According to r²SCAN with semicore states, a Ga atom (bonded to 4 O at 1.81 to 1.93 Å) in amorphous In-Ga-Zn-O (In:Ga:Zn = 3:1:2) (sample 3, generated by quenching, no defect introduced) (remark: such values missed their lab check; a learned potential made the glass; the sign means little, as η is near 1) has a ⁷¹Ga quadrupolar coupling constant C_Q of -15.8 MHz.

According to HSE06-D3(BJ) on r²SCAN+rVV10 geometries, a parallel bilayer of PtS2 on GaS midway between AbbA BcA and AbbA CaB stacking (sites lettered from the bottom, anions in capitals, strained to a common lattice) (remark: not checked against measurements; sensitive to the layer spacing, which this method didn't relax) has a stacking energy ΔE referenced to AbbA BcA of 28.58 meV per unit cell.

At the ωB97M-V with measured sublimation enthalpies level, the reaction Rh(acac)(CO)2(g) + 1/2 SiH4(g) → Rh(s) + 1/2 SiH3OC(CH3)(CHC(CH3)(O))(g) + 2 CHCOH(g) + 1/2 CO2(g) (acac: acetylacetonate) (remark: this method missed its lab check) shows a reaction enthalpy at 298 K of 4.06 eV.

At the r²SCAN level, substitutional C on the Si site at the Si-terminated CoSi2(111)/β-Si3N4(0001) coincidence interface (solute replacing the most open Si atom, one per 0.49 nm², 4:1 surface-cell coincidence, 0° rotation, strain on Si3N4 -1.2% and -1.2%) (remark: not checked against measurements; an idealized interface, with no sites tried inside the Si3N4) shows a solute segregation energy, referenced to a substitutional site in bulk CoSi2 (negative values favour segregation) of 0.28 eV.

At the rev-vdW-DF2 level, the band of the bend of CH bonded to two C and Hf (the 6th highest in wavenumber of 6 such; 3 modes per cell) at the reacting site after the step O-Hf(C5H5)(NMe2)2* → O-HfH(C5H5)(NMe2)* + MeN=CH2 (earlier: HfCp(NMe2)3 binds at O-H and loses NMe2 as HNMe2) on OH-terminated α-cristobalite SiO2(101) with 4.9 single Si-OH groups per nm² (lateral cell size 1.6 nm²) (remark: such values missed their lab check in r2SCAN+rVV10; the product may have lower forms) shows an intensity-weighted average harmonic wavenumber of 799 cm^-1.

At the r²SCAN with semicore states level, an O atom (bonded to 3 Ga and 1 Zn at 1.85 to 2.34 Å) in amorphous In-Ga-Zn-O (In:Ga:Zn = 1:3:2) (sample 1, generated by quenching, no defect introduced) (remark: such values missed their lab check; a learned potential made the glass) shows a ¹⁷O C_Q of -3.89 MHz.

At the PBEsol level, an isolated Mo adatom on clean, distorted cubic TaN(100) (not reacted with the substrate) (remark: the same calculation in r2SCAN+rVV10 missed its lab check; rests on an intact structure that is metastable against reacting with the surface; a soft, vacancy-free slab, unlike the real crystal) shows a binding energy relative to the free atom (positive = bound) of 3.90 eV.

At the harmonic transition-state theory on rev-vdW-DF2 level, Ru(C2H5)* → Ru* + C2H5* on the Ru(10-11) surface (remark: this method missed its lab check on barriers; an earlier saddle may be higher) shows a log10 of the forward rate coefficient in s⁻¹ at 200 °C of 6.6, a log10 of the forward rate coefficient in s⁻¹ at 300 °C of 7.5, a log10 of the forward rate coefficient in s⁻¹ at 400 °C of 8.2 and a log10 of the site-normalized backward rate constant in s⁻¹ at unit coverages, 300 °C of 8.7.

At the DD-RSH-CAM level, interstitial arsenic (As(i)) in rhombohedral germanium telluride (remark: a lower state may be missing; this method missed its lab check) shows a highest stable charge state of 0.00 e and a lowest stable charge state of -1 e.

According to rev-vdW-DF2, the band of the O-H stretch of hydrogen-bonded OH bonded to three Al (one mode per cell) on a-Al2O3 with 7.2 surface OH sites per nm² (lateral cell size 1.1 nm²) (remark: such values missed their lab check in r2SCAN+rVV10; one small patch, and a learned potential made the glass) has a harmonic frequency of 2054 cm^-1.

At the r²SCAN+rVV10//rev-vdW-DF2 level, the reaction Ir(EtCp)(cod)* + H* → Ir(cod)* + EtCpH* on Ir(111) (EtCpH: 1-ethylcyclopentadiene, cod: 1,5-cyclooctadiene) (remark: the same calculation in rev-vdW-DF2 missed its lab check; the path may rise further; only an estimate, as no saddle converged) shows a transition-state energy relative to the separately adsorbed reactants of 0.79 eV.

At the r²SCAN on r²SCAN+rVV10 geometries level, an O atom (bonded to H and C, and to Si of the surface) of intact adsorbed MeOH on bare Si(100) slab with p(2×2) dimer buckling (0.85 nm⁻² coverage) shows a Bader charge on O in the ground state of -1.36 e, a Bader charge of O with the core hole (hole charge included) of -0.88 e and an adsorbate's uptake of Bader electrons in response to core ionisation (overstates the charge transfer) of 0.31.